DFT results

1. WRh5Pt2 (I4/mmm, no. 139): DFT-r2SCAN K0 284 GPa
2. MgZnAl (Pnma, no. 62): DFT-r2SCAN n(Zn 3d) per atom summed over filled states 9.9, mean energy of the filled zinc 3d states measured from the Fermi level -7.98 eV, n(Al 3p) per atom summed over filled states 3.2, mean energy of the filled aluminum 3p states measured from the Fermi level -3.44 eV
3. Sr3CrV2O9 (P-3m1, no. 164): r2SCAN+U average volume per atom 11 Å³/atom
4. Fe5(TeO3)6Cl2 (P1, no. 1): DFT-HSE06 calculated direct gap Eg^dir 1.25 eV, calculated band-gap energy (incl. SOC) 1.16 eV
5. aluminum phosphate (P-1, no. 2): DFT-r2SCAN E above hull 18 meV atom⁻¹, cohesive energy Ec 5.90 eV/atom, calculated density 1.65 g/cm^3 [expt.: AlPO4 (trigonal, P3121): density = 2.56 g/cm³ (single crystal, 298 K)]
6. NiPt3Ge2 (Ibam, no. 72): DFT-r2SCAN partial DOS of Ni 3d states at EF per eV and Ni atom 0.24, partial DOS of Pt 5d states at EF per eV and Pt atom 0.13, partial DOS of Ge 4s states at EF per eV and Ge atom 0.043, partial DOS of Ge 4p states at EF per eV and Ge atom 0.13
7. YNi3Si (P4mm, no. 99): DFT-r2SCAN stiffness coefficient c11 206 GPa, stiffness coefficient c12 85.1 GPa, stiffness coefficient c13 130 GPa, stiffness coefficient c33 233 GPa, stiffness coefficient c44 84.4 GPa, stiffness coefficient c66 55.9 GPa
8. CsLiCeBr5 (C2/c, no. 15): r2SCAN+U nearest-neighbour Li–Br distance 2.56 Å, nearest-neighbour Ce–Br distance 2.91 Å, nearest-neighbour Cs–Br distance 3.55 Å
9. sillimanite (Al2SiO5) (Pnma, no. 62): DFT-r2SCAN energy separation ΔE to the next valence band 0.00 eV
10. Y2N (R-3m, no. 166): r2SCAN+rVV10 net spin moment 0.0 μ_B/atom
11. Zr3BiTe (P21/m, no. 11): r2SCAN+rVV10 small-sphere absorption in water over the 400–700 nm range 15 μm²/μm³, small-sphere absorption in water over the 700–1350 nm range 5.4 μm²/μm³
12. LaAl2B28 (P1): r2SCAN shifted to the HSE06 gap refractive index at 589 nm in a direction 50° from the a axis 2.99, refractive index at 589 nm in a direction 40° from the a axis 3.11, n (λ = 589 nm, E at 25° to b) 3.43